## KEuPSe₄ in P2₁/m
RPBE results
ΔE_f: -0.9 eV atom⁻¹